Simulation summary

* Mg2SeS (space group P3m1): r2SCAN meta-GGA principal EFG component Vzz at the Se site 2.33 ×10²¹ V/m², ηQ(Se) 0.00, principal EFG component Vzz at the S site -1.14 ×10²¹ V/m², ηQ(S) 0.00, absolute value of the nuclear quadrupole coupling constant of sulfur 1.92 MHz, S NQR frequency ν_NQR (highest line) 0.959 MHz